We ran r²SCAN+SOC on a neutral As interstitial in Sr2Cu4GeAs3 [P-4m2] (30-atom cell) and found that its density of states N(E) averaged over approximately EF ± 0.4 eV is 0.332 states/eV per atom.

When I_S in TiPt2SSe5 [No. 156] (1 in 4) is calculated with r2SCAN, the density of states N(E) averaged over approximately EF ± 0.4 eV is 0.356 states/eV per atom.

We ran r2SCAN on Zn_Pd^0 (site 3 of 5) in ScPd14Zn [No. 123] (32-atom cell) and found that its density of states N(E) averaged over approximately EF ± 0.4 eV is 0.965 states/eV per atom.

We ran MS-PBEl on a neutral Mg-on-La antisite in MgLa2Sn9 [P4/mmm] (24-atom cell) and found that its density of states N(E) averaged over approximately EF ± 0.4 eV is 0.481 states/eV per atom.

When Lu5Sn3O [No. 69] is calculated with r2SCAN, the density of states N(E) averaged over approximately EF ± 0.4 eV is 0.537 states/eV per atom.

When Mo substituting for Ta in L12 TaRh3 [Pm-3m] (1 in 8) is calculated with HSE06, the density of states N(E) averaged over approximately EF ± 0.4 eV is 0.397 states/eV per atom.

When TiN [Pm-3m] is calculated with vdW-DF-C09, the density of states N(E) averaged over approximately EF ± 0.4 eV is 0.819 states/eV per atom.

We ran r2SCAN on Sr3AuSn3 [No. 2] and found that its density of states N(E) averaged over approximately EF ± 0.4 eV is 0.283 states/eV per atom.

We ran TM on MgTaPd6 [No. 123] and found that its density of states N(E) averaged over approximately EF ± 0.4 eV is 0.542 states/eV per atom.

We ran r2SCAN on V_Mn^0 in MgMn2Te4 [No. 141] (28-atom cell) and found that its density of states N(E) averaged over approximately EF ± 0.4 eV is 0.456 states/eV per atom, its spin polarisation in the vicinity of the Fermi level is 76.53 %, its total magnetization of the cell is 25 μ_B and its highest spin magnetic moment among all atomic sites is 4.299 μ_B.

When ZrTa2Pt2Se10 [No. 156] is calculated with PBEsol, the density of states N(E) averaged over approximately EF ± 0.4 eV is 0.331 states/eV per atom.

When Cd_In in Ti5In2 [No. 12] (1 in 8) is calculated with r2SCAN, the density of states N(E) averaged over approximately EF ± 0.4 eV is 1.046 states/eV per atom.